Simulation summary

Compound, Space group, Case, Method, Remark, Result
NiCu2Fe5, R-3m, -, GGA-PBEsol, -, volume 11 Å³ per atom
BaCoO2H, P4/mmm, -, SCAN+rVV10, -, formation energy -1.6 eV per atom
Cu2B2S3Se, C2, C2 order with 42% unlike pairs, HSE06 hybrid DFT, -, density 4.546 g/cm³; mean distance to the nearest neighbour 2.040 Å; lattice constant a 7.214 Å; lattice constant b 9.087 Å; lattice constant c 7.219 Å; β of the conventional cell 91.14 °
AlCo5NbTi, Pmm2, -, MS1, "doubtful: the cells may be in different spin or electronic states, so their differences needn't come from the stated change", density of states within about 0.2 eV of the Fermi level 0.671 states/eV per atom